Computed values

[DFT-r2SCAN] Pd₃FeZn₂ (P4/mmm, #123): volume = 13.9 Å³/atom
[DFT-HSE06] C₂GeSi₉ (P3m1, #156): formation energy = 0.32 eV/atom
[rMS-RPBEl] IrGaO4 (I41md): calculated band gap = 0.00 eV
[mBEEF] Co2N (Pnnm), +0.8% biaxial strain in the (001) plane: density of states within about 0.2 eV of the Fermi level = 0.735 states/eV per atom, energy relative to the unstrained cell = 1.494 meV/atom, mean in-plane stress, positive in tension = 3.590 GPa
[DFT-PBEsol] Na₂PtSe₂ (Cmc2₁, #36), -1.2% uniaxial strain along [010] (remark: without LO-TO splitting): highest zone-center phonon = 225 cm-1
[r²SCAN+D3(BJ)-ATM] La₃AuGa₂ (P4/mmm, #123) (remark: doubtful): density of states within about 0.2 eV of the Fermi level = 0.852 states/eV per atom
[rSCAN] AlBNP (Pmm2), -1.2% uniaxial strain along [001]: calculated band gap = 0.00 eV
[DFT-r2SCAN] Ti₄CoPd (Cmmm, #65): formation energy = -0.31 eV/atom